Computed values

PtAl in P213, free-standing 1.69 nm thick (111) film, asymmetric slab of 24 atomic layers, Pt-terminated top surface cut 0.87 Å above the next Al layer, T = 300 K, transport along [1-21]
functional: PBEsol + non-self-consistent spin-orbit coupling on rescaled r2SCAN geometries
remark: not checked against measurements
ballistic conductance per unit width: 3.92 G₀/nm
ballistic Landauer conductance per cross-sectional area G/A: 0.180 ×10¹⁵ S/m²
ratio of ballistic conductance per cross-sectional area to that of the bulk: 0.895
relative conductivity σ/σ_bulk (constant-τ approximation, same τ for both): 0.493

4H-SiC in P63mc, Au on C's site, on the 2b site with 4 Si neighbours at a mean 1.88 Å
functional: r²SCAN
d_NN(Au–Si) at q = +3: 2.29 Å
displacement of Au from the lattice site in charge state +3: 0.00 Å
d_NN(Au–Si) at q = +2: 2.27 Å
displacement of Au from the lattice site in charge state +2: 0.12 Å
d_NN(Au–Si) at q = 0: 2.22 Å
displacement of Au from the lattice site in charge state 0: 0.12 Å

silylated alpha-cristobalite SiO2 (101) surface, 2.4 O-SiMe3 and 2.4 OH per square nanometer, etch step (*O)Si(CH3)3 + FNO(g) → (*O)SiF(CH3)2 + CH3(NO)(g) (FNO replacing CH3), 1.63 nm^2 surface supercell
functional: RPBE//r2SCAN+rVV10
remark: not checked against measurements; a better way to the gas may need less; a structure isn't fully relaxed
energy of the desorbed gaseous product relative to its adsorbed state: -0.16 eV

the gas-phase dissociation MoCl2(PMe3) → MoCl2 + PMe3
functional: PBE0-D3(BJ)//ωB97X-D3(BJ)
remark: not checked against measurements
0 K bond dissociation energy: 1.90 eV